{"formula": "FeAs2", "sg": "Pnnm", "xc": "DFT (PBEsol)", "PBEsol-BTE average phonon linewidth normalized by frequency at 300 K [%]": 0.3, "κ_L along the lowest-κ_L direction (PBEsol, 300 K) [W/m-K]": 36.68, "PBEsol lattice thermal conductivity anisotropy κ_max/κ_min at 300 K": 1.1, "largest eigenvalue of the κ_l tensor at 300 K (Peierls–Boltzmann equation, DFT-PBEsol) [W/m-K]": 40.81, "phonon mean free path at 50% cumulative lattice thermal conductivity at 300 K (BTE, PBEsol) [nm]": 50.8, "orientation-averaged κ_ph at 300 K with all elements monoisotopic, from PBEsol Boltzmann transport [W/m-K]": 38.40}